Simulation summary

With DFT-r2SCAN, we obtain for Cd₄ZnSe₅ (R3m, No. 160) a density of 5.48 g/cm³, an energy above competing phases of 18 meV/atom and a cohesive energy of 2.60 eV/atom.
Calculations on Cu2BeGeSe4 (I-42m) with the study of doping limits (r2SCAN, against HSE06's band edges) yield a n-type doping limit below the conduction-band bottom of 0.40 eV and a p-type doping limit above the valence-band top of -0.10 eV.
Calculations on TlAgPbAs₂S₅ (P-1, No. 2) with r2SCAN+rVV10 yield a density of 5.78 g/cm³, an energy above competing phases of -9 meV/atom and a cohesive energy of 3.36 eV/atom. Measurements on TlAgPbAs2S5 (P-1) find a density of 5.8 g/cm³ (hatchite, calculated from X-ray cell).
Calculations on the (121) facet of digallium pentatelluride (I4/m, No. 87) with DFT-r2SCAN yield a surface energy of 0.24 J/m2.
Calculations on the (100) facet of HfMnFe₄ (F-43m, No. 216) with DFT-r2SCAN yield a surface energy of 2.35 J/m2.
Calculations on the (112) facet of Hf₄Re₃Al (Pmmm, No. 47) with DFT-r2SCAN yield a surface energy of 2.52 J/m2.
With r2SCAN+rVV10, we obtain for BeZnSi₂As₄ (I-4, No. 82) a density of 4.47 g/cm³, an energy above competing phases of 10 meV/atom and a cohesive energy of 3.70 eV/atom.
With DFT-r2SCAN, we obtain for Nb₂PdSn (Fm-3m, No. 225) a formation energy of -0.02 eV/atom.
With r2SCAN+rVV10, we obtain for the (101) facet of chalcopyrite BeSiAs₂ (I-42d, No. 122) a surface energy of 1.22 J/m2.
With DFT (LDA), we obtain for the (010) surface of SrCaSi3 (Cmcm) a surface energy of 0.66 J/m2.
Calculations on CaTi₅O₁₁ (P2₁/c, No. 14) with evGW0 yield a theoretical band gap of 4.94 eV.
With the study of doping limits (r2SCAN+rVV10, against HSE06's band edges), we obtain for Sm2OSe2 (P21/c) a n-type doping limit below the conduction-band bottom of -0.19 eV and a p-type doping limit above the valence-band top of 0.03 eV.
With r2SCAN+rVV10, we obtain for the (01-11) facet of Hf₃TaAl₂C₂ (P3m1, No. 156) a surface energy of 2.48 J/m2.
Calculations on Ti3WC4 (R-3m) with DFT-r2SCAN yield a bulk modulus of 293 GPa.
With DFT-r2SCAN, we obtain for La₄Au₂O (Fd-3m, No. 227) a formation energy of -1.36 eV/atom.
With DFT-r2SCAN, we obtain for interstitial H in Ti5Si (R32) a binding energy of one added H atom of 0.45 eV, a volume that one added H atom takes up of 3.5 Å³ and a change of the cell's net moment with one H atom added of 0.36 μB.